- reactant complex of the gas-phase reaction Hf(CH3O)3Cp + Si(NH2)4 → Hf(NHSi(NH2)3)(CH3O)2Cp + CH3OH, singlet; second reactant: a molecular model of an amino group; surface modeled: silicon nitride: r²SCAN-D4//ωB97X-D3(BJ) (remark: not checked against measurements) H_rel (298 K, separated reactants as zero) -49.7 kJ/mol
- reactant complex of the gas-phase ligand exchange SiH(N(CH3)2)3 + Al(CH3)3 → Si(CH3)(N(CH3)2)3 + AlH(CH3)2, spin singlet: PW6B95-D3(BJ)//ωB97X-D3(BJ) (remark: not checked against measurements) H_rel (298 K, separated reactants as zero) -85.0 kJ/mol
- the reactant complex of the gas-phase reaction Ru(C2H5)Cp(CO)2 + SiCl(OSiH3)3 → RuCpCl(CO)2 + Si(OSiH3)3(CH2CH3), singlet; second reactant: a molecular model of a chloride; surface modeled: silica: PBE0-D3(BJ)//ωB97X-D3(BJ) (remark: not checked against measurements) H_rel (298 K, separated reactants as zero) -24.9 kJ/mol
- entrance-channel complex of the gas-phase InCl3 + N2H4 → In(NH2NH)Cl2 + HCl protolysis, spin singlet: ωB97M-V//ωB97X-D3(BJ) (remark: not checked against measurements) H_rel (298 K, separated reactants as zero) -125.8 kJ/mol